Q: What does r2SCAN+U give for Mg2NiIrO6 (space group P-1)?
A: The calculated minimum direct energy gap is 0.60 eV.